The reaction O-H* + MoCl5 → O-MoCl4* + HCl at a full inhibitor layer of trimethoxy(propyl)silane (bound by Si(nPr)(OMe)3 + H* → SiC5H13O2* + CH4O; 2.5 per nm²) on amorphous HfO2 with 6.7 OH/nm² (1.19 nm² cell, gas at 10 Pa) was studied in transition-state theory on HSE06-D3(BJ)//r²SCAN+rVV10 (remark: not checked against measurements; from a constrained structure, not a true saddle; its electronic state is in doubt; one patch of a glass that a learned potential made; the true top may be higher; with estimated vibrations), where its log10 of the rate constant of the reaction from the adsorbed state in s⁻¹ (400 °C) equals -0.8.

Within transition-state theory on rev-vdW-DF2//r²SCAN+rVV10, the reaction AlH3(NMe3) → AlH3* + NMe3 (AlH3(NMe3) = trihydrido(trimethylamine)aluminium) on amorphous SiO2 with 4.1 OH/nm² (1.45 nm² cell, gas at 10 Pa) (remark: this method missed its lab check on sticking probabilities; one patch of a glass that a learned potential made; the saddle may be that of another motion; the slab has a lower form) is found to have a log10 of the net rate per site in s⁻¹, ignoring competing reactions (150 °C) of 1.4, a log10 of the net rate per site in s⁻¹, ignoring competing reactions (250 °C) of 1.8, a log10 of the net rate per site in s⁻¹, ignoring competing reactions (350 °C) of 1.8 and a log10 of the net rate per site in s⁻¹, ignoring competing reactions (450 °C) of 1.7.

Within transition-state theory on rev-vdW-DF2//r²SCAN+rVV10, bis(N,N'-diisopropylacetamidinato)manganese adsorbed on clean TiN(100) (1.78 nm² cell, gas at 10 Pa) (remark: not checked against measurements) is found to have a log10 of the equilibrium fractional coverage by the intact molecule, ignoring reactions (250 °C) of -0.3.

The reaction [C6H5O]* + MoCl5 → Cl* + [C6H5O]MoCl4* at a full inhibitor layer of phenol (bound by phenol → C6H5O* + ½ H2; 2.7 per nm²) on clean W(110) surface (1.48 nm² cell, gas at 10 Pa) was studied in transition-state theory on optB88-vdW//r²SCAN+rVV10 (remark: not checked against measurements; with estimated vibrations), where its log10 of the net rate per site in s⁻¹, ignoring competing reactions (250 °C) equals 4.1, its log10 of the net rate per site in s⁻¹, ignoring competing reactions (400 °C) equals 4.1 and its log10 of the net rate per site in s⁻¹, ignoring competing reactions (550 °C) equals 4.0.